CH3CHCHN(CH3)CH3 adsorbed on Al/Cu-terminated θ-CuAl2(101) by rev-vdW-DF2 => nearest-neighbour N_ads–Al_surf distance 2.22 angstrom, longest C–C bond in the adsorbed species 1.49 angstrom, longest C–N bond in the adsorbed species 1.49 angstrom
Hf(NEtMe)4 adsorbed on bare Al(111), 0.69 intact molecules per nm² by vdW-DF2 => shortest interfacial N-Al bond, adsorbate N to substrate Al 2.00 angstrom
HNMe2 adsorbed on fluorinated α-Al2O3(1-102), with 8.2 terminal F and 8.2 bridging F per nm², 0.82 intact molecules per nm² by r2SCAN+rVV10 (remark: the surface is metastable, as it has a lower form; a bond of the surface opens) => shortest interfacial N-Al bond, adsorbate N to substrate Al 1.95 angstrom, shortest donor-H-to-acceptor distance in N-H···F hydrogen bonds from the adsorbate 1.93 angstrom, largest adsorption-induced change in C-N bond length 0.047 angstrom, largest adsorption-induced change in C-H bond length -0.016 angstrom, largest adsorption-induced change in N-H bond length 0.011 angstrom
N(CH₃)₂ on Al/Co-terminated CoAl(110) with 14.3 preadsorbed Al atoms/nm², surface cell area 0.91 nm² by rev-vdW-DF2 => nearest-neighbour N_ads–Al_surf distance 2.01 angstrom, r(C–H) within the adsorbate 1.10 angstrom, r(C–N) within the adsorbate 1.48 angstrom